* Co3GeSi2 (space group Cmmm, no. 65), biaxially strained by +2% in the (010) plane: PBEsol total magnetic moment per atom 0.3 μB per atom
* Ni (nickel) (space group I4/mmm, no. 139): LDA total magnetic moment per atom 0.6 μB per atom [observed: Ni (Fm-3m): saturation moment per atom = 0.604 μB (extrapolated to 0 K)]
* Li2Na2OTe (space group R-3m, no. 166): MACE-MPA-0 (machine-learned potential) cell volume per atom 21 Å³ per atom
* C3N8Si3 (space group Pm, no. 6): HSE06@PBE calculated electronic band gap 3.7 eV